Computed values

HfIn2 (space group Cmmm) | r2SCAN | field gradient Vzz (Hf) 7.82 ×10²¹ V/m² | field gradient's asymmetry (Hf) 0.73 | quadrupole coupling size (Hf) 638 MHz | highest NQR line (Hf) 129 MHz